DFT results

Compound; Space group; Functional; Largest normal-mode wavenumber at the simulation cell's Brillouin-zone center [cm⁻¹]
InAl3AsP3; Cm; GFN1-xTB (tight binding); 414.3